Calculated properties

r²SCAN gives an In atom (bonded to 6 O; 3.82 Å from the defect) at interstitial H (charge -1; as a hydroxyl; nearest metals Ga at 2.4 Å, Ga at 2.4 Å, Ga at 2.6 Å, In at 2.9 Å and In at 3.1 Å) in amorphous In-Ga mixed oxide with a molar In-to-Ga ratio of 1:1 (remark: such values missed their lab check, which had only other elements; a learned potential made the glass; it may ionize in a larger cell; metals trap two of the electrons, and in HSE06 such forms are almost never as stable as charge +1; includes a lasting rearrangement of the glass) a quadrupole coupling C_Q of ¹¹⁵In of -355 MHz and a field-gradient asymmetry η of 0.41.
r2SCAN+rVV10 predicts that wurtzite Al0.67Sc0.33N with Be on 2.08% of the cation sites and O on 2.08% of the anion sites (stress-free, one quasi-random Al31Sc16BeN47O cell) has a volume per cation site of 22.94 Å³, a c/a ratio of 1.529 and a mean internal parameter u of 0.3946.
HSE predicts that La on Zr's site in HfZrO4 in Pc (polar orthorhombic phase, Hf and Zr in alternate (001) planes, charge +2, spin 3/2, about C1 symmetry, nucleus: O with 2 Hf at 2.09 to 2.32 Å, 1 Zr at 2.26 Å and 1 O at 2.29 Å, 2.81 Å from the atom with the most spin) (remark: a lower, rearranged state exists; the ground state is unsure; the defect's images may have set the spin's place) has a net p spin on the atom (in its PAW sphere) of 0.485 electrons.
DD-PBE0 on HSE06 geometries gives a complex of a nitrogen vacancy and an iron substitutional on gallium in hexagonal GaN (charge +3, spin 5/2, about C3v symmetry, nucleus: Fe with 4 N at 1.90 to 2.33 Å and 3 Ga at 2.71 Å, part of the defect and with the most spin) a net spin on the atom (in its Voronoi cell) of 4.003 electrons.
PBEsol on r2SCAN geometries gives slip by [1-10] on (112) in NbAs in I41md (between atomic planes 1.89 Å apart) (remark: not checked against measurements) a unstable stacking fault energy (relaxed only along the normal) of 2442 mJ/m².
HSE06 ΔSCF on r2SCAN+rVV10 geometries predicts that a C atom (bonded to 3 H and C; one of 3 alike) of intact adsorbed AlEt3 on am-HfO2 with a surface OH concentration of 6.7 per nm² (θ = 0.84 nm⁻²) (remark: not checked against measurements; one small patch, and a learned potential made the glass) has a core-level C 1s binding-energy shift (relative to C bonded to 3 H and C in gaseous AlEt3) of -1.62 eV.
optB88-vdW//rev-vdW-DF2 gives the CH3OH + Br → CH3O + HBr reaction with all species adsorbed on Mo(111) (remark: the same calculation in rev-vdW-DF2 missed its lab check) an activation barrier from the separately adsorbed reactants of 1.46 eV.
detailed balance with unit sticking on r2SCAN+rVV10//rev-vdW-DF2 predicts that O3 adsorbed on the Rh (211) facet (remark: the same calculation in rev-vdW-DF2 missed its lab check on binding energies; some starts fell apart, so it may be short-lived; the slab's lower magnetic state isn't used) has a log10 of the desorption rate constant in s⁻¹ (200 °C) of -19.6, a log10 of the desorption rate constant in s⁻¹ (300 °C) of -13.5 and a log10 of the desorption rate constant in s⁻¹ (400 °C) of -9.2.
r2SCAN+rVV10 gives one HCl molecule in amorphous SiOCN with 11% H (modelled as Si40O40N18C10H14) (at one cell's lowest site, centred 3.17 Å from the nearest atom of the undisturbed glass, closest contact H to N 1.87 Å, at rest) (remark: the glass is a bond-switching model; for the intact gas, which may also react with the glass) a harmonic wavenumber of the guest with the glass held still (highest mode) of 2320 cm-1, a harmonic wavenumber of the guest with the glass held still (2nd highest mode) of 630 cm-1, a harmonic wavenumber of the guest with the glass held still (3rd highest mode) of 600 cm-1, a harmonic wavenumber of the guest with the glass held still (4th highest mode) of 100 cm-1, a harmonic wavenumber of the guest with the glass held still (5th highest mode) of 50 cm-1 and a harmonic wavenumber of the guest with the glass held still (6th highest mode) of 40 cm-1.
RPBE on rescaled r2SCAN geometries predicts that the bound I–vacancy pair, with the vacancy on the Cu site, in intermetallic CuAl2 in I4/mcm (I with 3 Cu and 10 Al neighbors, one Al leaving its site to form the antisite Al_Cu, incl. vacancy formation, μ_I from HI consumed and H2 released, μ_Cu from pure Cu) (remark: not checked against measurements) has a solution energy (without zero-point energy) of 3.19 eV and a solution energy (with zero-point energy from r2SCAN) of 3.20 eV.
HSE06 on r2SCAN geometries gives an O atom (bonded to 1 In and 3 Zn at 1.83 to 2.43 Å) in low-density amorphous InGaZnO4 (4.75 g/cm³) (sample 6, generated by quenching, no defect introduced) (remark: such values missed their lab check; a learned potential made the glass) a quadrupole coupling C_Q of ¹⁷O of -3.58 MHz.
PBEsol at r2SCAN's lattice gives N on Te's site next to interstitial H in ZnTe in F-43m (charge 0, C3v symmetry) a bond length H-N (at the defect, 64-site cell, one k-point) of 1.036 Å.
HSE gives As-for-S substitution in a freestanding 1T-phase SnS2 monolayer (remark: a further charge may be stable) a highest stable charge of 1 e and a lowest stable charge of -1 e.
r²SCAN predicts that an In atom (bonded to 5 O and 1 H; to 6 O without the defect; 2.24 Å from the defect) at an O vacancy holding one H (charge +1; as H on metal; the missing O was bonded to 2 In and 2 Zn; nearest metals Zn at 1.8 Å, Zn at 1.9 Å, In at 2.2 Å, In at 2.6 Å and Ga at 3.4 Å) in amorphous In-Ga-Zn oxide (In:Ga:Zn = 2:1:2) (remark: not checked against measurements; a learned potential made the glass; without the cell's charged background, about 0.2 eV higher per unit of positive charge; with the core hole its sign may differ) has an initial-state In 1s binding-energy shift (relative to its element's mean in the defect-free film) of 0.41 eV and an initial-state In 1s binding-energy shift (relative to the same atom without the defect) of 0.47 eV.
PBEsol ΔSCF on r2SCAN+rVV10 geometries gives a surface Ir atom (bonded to 9 Ir, and to O of the adsorbate; 0.1 Å above the adsorbate-free surface's top heavy atom; one of 2 alike) beside intact adsorbed OH on bare (111)-oriented iridium surface (θ = 0.98 nm⁻²) a core-level Ir 4f7/2 binding energy (from the Fermi level, calibrated to one measured line) of 60.63 eV and a core-level Ir 4f7/2 binding-energy shift (relative to the substrate's own line) of -0.18 eV.
r2SCAN + Landauer transport predicts that the Σ51 (551)[1-10] symmetric tilt grain boundary in fluorite NiSi2 (remark: this method missed its lab check on pure metals' clean boundaries; may not be converged) has a specific resistance of 1.89 fΩ m², a mean electron reflection probability of 50.9 % and a Landauer conductance per area of 0.2688 ×10¹⁵ S/m².